{"compound": "MgZn3Te4", "space_group": "P63mc", "method": "PBEsol", "remark": "doubtful: it includes the strain energy of another functional's geometry", "energy of mixing from MgTe and ZnTe in the P63mc structure [meV/atom]": 12.57}